[r²SCAN+U] Ni1 O4 Rh1 in I4₁md: C_abs/V of a small sphere in water (400–700 nm) = 25 μm²/μm³, C_abs/V of a small sphere in water (700–1350 nm) = 10 μm²/μm³
[r2SCAN] Mg1 Rh3 Sc2 in P-3m1: C_abs/V of a small sphere in water (400–700 nm) = 23 μm²/μm³, C_abs/V of a small sphere in water (700–1350 nm) = 4.9 μm²/μm³
[r2SCAN] As4 Au1 Cu3 La2 in P-4m2: C_abs/V of a small sphere in water (400–700 nm) = 14 μm²/μm³, C_abs/V of a small sphere in water (700–1350 nm) = 5.6 μm²/μm³
[r2SCAN] Ga4 Mg1 Pd2 in P4₂/mnm: C_abs/V of a small sphere in water (400–700 nm) = 12 μm²/μm³, C_abs/V of a small sphere in water (700–1350 nm) = 3.7 μm²/μm³
[r²SCAN+rVV10] Al1 Ba1 Sr1 Zn1 in R3m: C_abs/V of a small sphere in water (400–700 nm) = 43 μm²/μm³, C_abs/V of a small sphere in water (700–1350 nm) = 6.6 μm²/μm³
[r2SCAN] Ba1 In1 Sn1 in P-6m2: C_abs/V of a small sphere in water (400–700 nm) = 15 μm²/μm³, C_abs/V of a small sphere in water (700–1350 nm) = 8.4 μm²/μm³
[r2SCAN] Ag1 Ir5 Sc6 in Immm: C_abs/V of a small sphere in water (400–700 nm) = 23 μm²/μm³, C_abs/V of a small sphere in water (700–1350 nm) = 4.3 μm²/μm³
[r2SCAN] Cr1 Ge1 Ir2 in I4/mmm: C_abs/V of a small sphere in water (400–700 nm) = 7.0 μm²/μm³, C_abs/V of a small sphere in water (700–1350 nm) = 2.2 μm²/μm³